Computed values

BN (F-43m), Mg on B's site next to a vacancy of N, charge -1, spin 1/2, about Cs symmetry, nucleus: B with 3 N at 1.52 to 1.61 Å, 2.75 Å from the atom with the most spin, mean of 2 alike; DD-PBE0 on HSE06 geometries; ¹¹B isotropic HFCC: 47.4 MHz; dipolar hyperfine coupling T of ¹¹B (A∥ = a_iso + 2T): 5.86 MHz; ¹¹B quadrupolar coupling constant C_Q: -0.74 MHz; ∫(ρ↑ − ρ↓) dV over the atom's Voronoi cell: 0.080 electrons